{"compound": "antiparallel bilayer of H-WTe2 on SnS2 midway between AbC AcA and AbC BaB stacking", "system": "sites lettered from the bottom, anions in capitals, strained to a common lattice", "method": "r²SCAN+rVV10", "remark": "not checked against measurements; rough, as the gap is nearly or fully closed", "energy relative to AbC AcA stacking [meV per unit cell]": 28.45, "interlayer distance between facing atomic planes [angstrom]": 3.447, "potential step ΔV (upper minus lower vacuum) [mV]": 170.0}